DFT results

Compound, Space group, Case, Theory, Remark, Result
Br2 Cl1 Cs3, P-3m1, -, LDA, doubtful, hole conductivity effective mass (directional harmonic mean) 2.017 m_e
N3 Ti2 W2, I4/mmm, -, OFR2, -, D(E) averaged from about 0.2 eV below to about 0.2 eV above EF 0.348 states/eV per atom
Ba1 Br1 Lu1 O6, P312, at 9 GPa, vdW-DF2, -, volume per atom 15.2 Å³ per atom
MnPdNi4, F-43m, -, r2SCAN, doubtful; without LO-TO splitting, highest phonon wavenumber at q = 0 (without LO–TO splitting) 387 cm⁻¹